Within r2SCAN+U, orthorhombic K3CrBrF6 in Pbam is found to have a local magnetic moment on Cr of 1.63 Bohr magnetons.

VW4Cr in P4/mmm was studied in r²SCAN, where its DOS at the Fermi level (SOC included) equals 0.43 per eV per atom and its E_coh (SOC) equals 6.40 eV/atom.

Within r²SCAN, orthorhombic BaLaAg5Al5 in Pmmm is found to have a K0 of 79 GPa.

orthorhombic SrCa2Cu2 in Cmc2_1 was studied in r2SCAN+rVV10, where its absorptive part of the interband relative permittivity at 0.5 eV equals 98, its absorptive part of the interband relative permittivity at 0.75 eV equals 54, its absorptive part of the interband relative permittivity at 1 eV equals 29, its absorptive part of the interband relative permittivity at 1.25 eV equals 19, its absorptive part of the interband relative permittivity at 1.5 eV equals 13 and its absorptive part of the interband relative permittivity at 2 eV equals 6.5.

LaPd2PtGe in I4mm was studied in r²SCAN, where its colour parameter L* equals 76, its color coordinate a* equals 1, its b* value equals 2 and its chroma (C*ab) equals 2.

AgPd2AuO4 in P2/m was studied in r²SCAN, where its EFG tensor eigenvalue Vzz for Ag equals -11.9 ×10²¹ V/m² and its Ag quadrupolar asymmetry parameter ηQ equals 0.51.

Within r2SCAN+U, R-manganese dioxide is found to have an electron effective mass along [010] of 1.5 mₑ, an effective electron mass in the c direction of 4.3 mₑ and an electron effective mass along [100] of 12 mₑ.

Within r2SCAN+rVV10, monoclinic C14H12B2O4 in P2_1/c is found to have a nearest-neighbour bond length d(H–O) of 0.97 angstrom, a nearest-neighbour bond length d(C–H) of 1.08 angstrom, a NN C–C separation of 1.21 angstrom and a nearest-neighbour bond length d(B–O) of 1.37 angstrom.

La2Rh3Ir in R-3m was studied in r²SCAN, where its nearest-neighbour bond length d(Rh–Ir) equals 2.71 angstrom, its NN Rh–Rh separation equals 2.71 angstrom and its nearest-neighbour bond length d(La–Rh) equals 3.18 angstrom.

Within HSE, monoclinic Tl4TeSe in P2_1/m is found to have a calculated minimum direct energy gap of 1.02 eV, a calculated E_gap with SO coupling of 0.54 eV and a calculated minimum direct band gap with spin-orbit coupling of 0.84 eV.

Within r2SCAN with spin–orbit coupling, orthorhombic BPBr6 in Pnma is found to have a r2SCAN band gap with spin-orbit coupling of 3.07 eV.

Within r²SCAN, orthorhombic WMnB in Pnma is found to have an average QTAIM atomic volume of W of 13.4 Å3, an average QTAIM atomic volume of Mn of 9.3 Å3 and an average QTAIM atomic volume of B of 9.2 Å3.